When Si<sub>2</sub>N<sub>2</sub>O (Cmc2<sub>1</sub>, #36) (sinoite-type, c < b < a setting, (001)[010] shear, all other stress components relaxed) is calculated with DFT (r2SCAN), the bond distance r_Si–N (bond with the largest elongation, shear strain 24.5%) is 1.773 Å.